1T-PtSe2 monolayer, free-standing, with adjacent upper-face and lower-face Se vacancies at minimum separation and one Ni atom, adsorption site, 46-atom periodic sheet by r²SCAN+rVV10 → ε_HOMO relative to E_vac on the atom's side -5.51 eV, lowest unoccupied level relative to vacuum on the atom side -4.74 eV